Simulation summary

gaseous P(OH)(OiPr) (name: hydroxo(isopropoxo)phosphorus) was studied in ωB97M-V//ωB97X-D3(BJ) (remark: not checked against measurements), where its AIE equals 6.37 eV.

gaseous GaH2(hmds) (name: (bis(trimethylsilyl)amido)dihydridogallium) was studied in PBE0-D3(BJ)//ωB97X-D3(BJ) (remark: not checked against measurements), where its AIE equals 7.76 eV, its adiabatic electron affinity equals 0.46 eV and its vertical electron detachment energy of the anion equals 1.48 eV.

gaseous PtCpMe2 (name: (cyclopentadienyl)dimethylplatinum) was studied in ωB97M-V//ωB97X-D3(BJ) (remark: not checked against measurements), where its AIE equals 6.99 eV.

Within r2SCAN-D4//ωB97X-D3(BJ), gaseous Cr(CO)5(N2) (name: pentacarbonyl(dinitrogen)chromium) (remark: not checked against measurements) is found to have an AIE of 8.38 eV, an adiabatic electron affinity EA_ad (anion fragments into a weakly bound complex) of 1.47 eV and an anion vertical detachment energy (anion consists of loosely bound fragments) of 2.64 eV.

gaseous PMe2(tBu) (name: (tert-butyl)dimethylphosphine) was studied in PBE0-D3(BJ)//ωB97X-D3(BJ) (remark: not checked against measurements), where its AIE equals 7.30 eV.

Within ωB97M-V//ωB97X-D3(BJ), gaseous YCpBr (name: bromo(cyclopentadienyl)yttrium) (remark: not checked against measurements) is found to have an AIE of 5.56 eV.

gaseous Ti(vinyl)(NMe2)2 (name: bis(dimethylamido)(vinyl)titanium) was studied in ωB97M-V//ωB97X-D3(BJ) (remark: not checked against measurements), where its AIE equals 5.89 eV.